{"formula": "dried amorphous SiO2, with strained, exposed Si and 1.4 free OH per nm²", "case": "surface Si atom (bonded to 3 O, and to O of the adsorbate; 3.1 Å below the adsorbate-free surface's top heavy atom) beside reacted MeCHO (inserted into a surface Si-O bond), coverage 0.69 per nm²", "xc": "r²SCAN ΔSCF on r²SCAN+rVV10 geometries", "remark": "its lab check passed, but had no case like this; one small patch, and a learned potential made the glass; the surface is metastable, as it has a lower form; other products may be lower", "Si 2p3/2 core-electron binding energy (CEBE) from the adsorbate-free substrate's vacuum level on a scale anchored to one measured line [eV]": 108.69, "Si 2p3/2 binding energy shift relative to the substrate peak [eV]": -0.12, "ΔBE_initial(Si 2p3/2) vs. substrate peak [eV]": -0.15, "final-state contribution to the Si 2p3/2 core-level shift relative to the substrate peak [eV]": 0.03}
{"formula": "p(2×2) asymmetric-dimer reconstruction of clean Si(100)", "case": "surface Si atom (bonded to 3 Si, and to C of the adsorbate; 0.4 Å below the adsorbate-free surface's top heavy atom) beside intact adsorbed COS, adsorbate coverage of 0.85 per nm²", "xc": "PBEsol ΔSCF on r²SCAN+rVV10 geometries", "remark": "its lab check passed, but had no case like this; partly dissociated, with a bond stretched by over 18%", "Si 2p3/2 core-electron binding energy (CEBE) from the adsorbate-free substrate's vacuum level on a scale anchored to one measured line [eV]": 104.56, "Si 2p3/2 binding energy shift relative to the substrate peak [eV]": 0.22}
{"formula": "bare β-Si3N4(0001)", "case": "surface Si atom (bonded to 4 N; 0.6 Å below the adsorbate-free surface's top heavy atom) beside reacted WF6 (split into F4W (on N and Si) and 2 × F (on Si)), coverage 0.67 per nm²", "xc": "HSE06 ΔSCF on r²SCAN+rVV10 geometries", "remark": "its lab check passed, but had no case like this; the surface is metastable, as it has a lower form; other products may be lower", "Si 2p3/2 core-electron binding energy (CEBE) from the adsorbate-free substrate's vacuum level on a scale anchored to one measured line [eV]": 107.72, "Si 2p3/2 binding energy shift relative to the substrate peak [eV]": 0.91}
{"formula": "bare NiSi(010), in the setting Pnma, whose b is the shortest axis", "case": "surface Si atom (bonded to 4 Ni and Si, and to O of the adsorbate; 0.2 Å above the adsorbate-free surface's top heavy atom; one of 2 alike) beside reacted H2O2 (split into 2 × OH (on Si)), coverage 0.89 per nm²", "xc": "r²SCAN ΔSCF on r²SCAN+rVV10 geometries", "remark": "its lab check passed, but had no case like this; the thin slab distorts; the surface is metastable, as it has a lower form; other products may be lower", "binding energy of the Si 2p3/2 photoemission line (zero at the Fermi level, calibrated using one measured line) [eV]": 99.78, "Si 2p3/2 binding energy shift relative to the substrate peak [eV]": 0.21, "ΔBE_initial(Si 2p3/2) vs. substrate peak [eV]": -0.08, "final-state contribution to the Si 2p3/2 core-level shift relative to the substrate peak [eV]": 0.29}